Simulation summary

TiN (100), bare, reaction [C4H9S]* + LaCp3 → C5H5* + [C4H9S]La(C5H5)2 (LaCp3 = tris(cyclopentadienyl)lanthanum) at a full inhibitor layer of butanethiol (bound by BuSH → C4H9S* + ½ H2; 5.6 per nm²), 1.78 nm² cell, gas at 10 Pa / transition-state theory on r²SCAN+rVV10 (remark: not checked against measurements; an inhibitor lifts off the surface, over an unknown barrier; from a constrained structure, not a true saddle; the reference layer relaxed to a lower form; with estimated vibrations) / Arrhenius activation energy of the reaction from the adsorbed state (250 °C) 4.53 eV / log10 of the prefactor of the reaction from the adsorbed state in s⁻¹ (250 °C) 12.7 / log10 of the rate constant of the reaction from the adsorbed state in s⁻¹ (250 °C) -30.9 / log10 of the reaction probability per collision (250 °C) -42.6
a-Al2O3 with a surface OH coverage of 7.2 per nm², reaction SiH2Cl2 → SiH2Cl* + Cl* (with one of the surface's OH pulled off it and onto the Si, so that the unit has no bond to the surface), 1.11 nm² cell / optB88-vdW//r²SCAN+rVV10 (remark: not checked against measurements; a product has no bond to the surface, and might desorb; one patch of a glass that a learned potential made; other bonds change too; the slab has a lower form) / reaction energy (from the separated reactants to the adsorbed products) -0.88 eV
a-SiO2 with a surface OH coverage of 4.1 per nm², reaction [C6H5O]* + HfCl4 → Cl* + [C6H5O]HfCl3 at a full inhibitor layer of phenol (bound by phenol + OH* → C6H5O* + H2O; 4.1 per nm²), 1.45 nm² cell, gas at 10 Pa / transition-state theory on HSE06-D3(BJ)//r²SCAN+rVV10 (remark: not checked against measurements; one patch of a glass that a learned potential made; the slab has a lower form; with estimated vibrations) / Arrhenius activation energy of the reaction from the adsorbed state (250 °C) 2.45 eV / log10 of the rate constant of the reaction from the adsorbed state in s⁻¹ (250 °C) -12.0 / log10 of the reverse rate constant in s⁻¹ (250 °C) -5.1 / log10 of the rate constant of desorption of the gaseous product in s⁻¹ (250 °C) 12.4 / log10 of the reaction probability per collision (250 °C) -23.0
bare W(110) surface, MoO2Br2 adsorbed on a full inhibitor layer of aniline (bound by aniline → C6H6N* + ½ H2; 2.7 per nm²), 1.48 nm² cell / r²SCAN+rVV10 (remark: not checked against measurements) / molecular adsorption energy (negative if bound) -2.02 eV
a-HfO2 with a surface OH coverage of 6.7 per nm², Hf(NO3)4 adsorbed on a full inhibitor layer of aniline (bound by aniline + OH* → C6H6N* + H2O; 4.2 per nm²), less one molecule per cell,, 1.19 nm² cell, gas at 10 Pa / transition-state theory on r²SCAN+rVV10 (remark: not checked against measurements; one patch of a glass that a learned potential made; with estimated vibrations) / log10 of the equilibrium fractional coverage by the intact molecule, ignoring reactions (250 °C) -6.8
bare Ru(0001), reaction Al(iBu)3 → Al(iBu)2* + iBu* (Al(iBu)3 = triisobutylaluminium) at a full inhibitor layer of (dimethylamino)trimethylsilane (bound by SiMe3(NMe2) → SiC5H14N* + ½ H2; 1.9 per nm²), less one molecule per cell,, 1.57 nm² cell / optB88-vdW//r²SCAN+rVV10 (remark: not checked against measurements) / reaction energy (from the separated reactants to the adsorbed products) -2.48 eV
bare Cu(111) surface, reaction Ta(NtBu)(NMe2)3 → C10H26N4Ta* + H* (by C-H scission; Ta(NtBu)(NMe2)3 = (tert-butylimido)tris(dimethylamido)tantalum) at a full inhibitor layer of aniline (bound by aniline → C6H6N* + ½ H2; 5.4 per nm²), 1.48 nm² cell, gas at 10 Pa / transition-state theory on r²SCAN+rVV10 (remark: not checked against measurements; a surface atom is drawn up, over an unknown barrier; from a constrained structure, not a true saddle; the final products' energy is unknown; with estimated vibrations) / log10 of the net rate per site in s⁻¹, ignoring competing reactions (150 °C) -35.7 / log10 of the net rate per site in s⁻¹, ignoring competing reactions (250 °C) -29.8 / log10 of the net rate per site in s⁻¹, ignoring competing reactions (350 °C) -25.8
bare Mo(110) surface, (tert-butylimido)tris(dimethylamido)tantalum adsorbed on a full inhibitor layer of aniline (bound by aniline → C6H6N* + ½ H2; 2.6 per nm²), 1.54 nm² cell / transition-state theory on rev-vdW-DF2//r²SCAN+rVV10 (remark: not checked against measurements; with estimated vibrations) / log10 of the rate constant of molecular desorption in s⁻¹ (150 °C) 11.5